## CsRbCu2S4 (space group C2/m), 2 + 2 superlattice
r2SCAN results
effective mass of electrons: 0.85 m_0

## 3R-MoS2 (space group R3m)
HSE06@PBE results
calculated E_gap: 1.2 eV

## GaS, two-dimensional structure, two layers, parallel, S over Ga
optB88-vdW results
adhesion energy between the two layers: 0.374 J m⁻²

## BaSrNbTiO6 (space group P4mm), 1 + 1 superlattice
PBE results
calculated E_gap: 0.0 eV

## Mo2TeSSe2 (space group R3m), 1 + 1 superlattice
GW (G₀W₀@PBE) results
calculated E_gap: 0.8 eV

## Ti2Pt2SiGe (space group P-4m2), 2 + 2 superlattice
LDA results
calculated E_gap: 0.8 eV

## GeCAs2O (space group Cc)
PBEsol results
cell volume per atom: 16 Å3/atom

## VMoSSeTe2 (space group P3m1), 2 + 2 superlattice
PBE+D3(BJ) results
cell volume per atom: 21 Å3/atom

## ordered W0.5Mo0.5Co3 (space group P-6m2)
PBE results
cell volume per atom: 12 Å3/atom

## CdI2, two-dimensional structure, two layers, parallel, I over Cd
HSE06@PBE results
calculated E_gap: 3.1 eV

## HfNbVTiSi8 (space group Cm), 1 + 1 superlattice
SevenNet-l3i5 (machine-learned potential) results
polycrystalline shear modulus in the Voigt-Reuss-Hill approximation: 62.21 GPa
Hill Young's modulus EH: 165.2 GPa
highest Γ-point phonon frequency of the simulation cell: 446.9 1/cm

## Co4NiPtCu2 (space group P2/m), 1 + 1 superlattice
EAM (force field) results
polycrystalline shear modulus in the Voigt-Reuss-Hill approximation: 59.32 GPa
Hill Young's modulus EH: 159.5 GPa
ν (Hill average): 0.344
longitudinal acoustic velocity (polycrystalline average): 4.745 km s⁻¹
transverse elastic wave velocity in the polycrystal: 2.313 km s⁻¹
Debye temperature ΘD from the average sound velocity: 342.3 K

## MoSTe, sheet, two layers, parallel, Te over a hollow
PBE+D3(BJ) results
lattice constant a: 3.320 Å
average nearest-neighbor distance: 2.516 Å
distance between the outermost atomic planes: 9.745 Å
center-to-center interlayer distance: 6.358 Å

## Ta2NbVC2 (space group P3m1), 1 + 1 superlattice
r2SCAN results
mean density of states in a window of roughly ±0.4 eV centred on EF: 0.380 states/eV per atom

## SrPdPt (space group Imma), 1 + 1 superlattice
r2SCAN results
ρ: 10.71 g/cm³
average nearest-neighbor distance: 2.922 Å
lattice constant a: 5.511 Å
b-axis length: 5.572 Å
c: 7.862 Å
average bond length from Pt to its 6 closest atoms: 2.769 Å

## ordered Cd0.5Zn0.5S (space group P3m1)
PBEsol results
cell volume per atom: 22 Å3/atom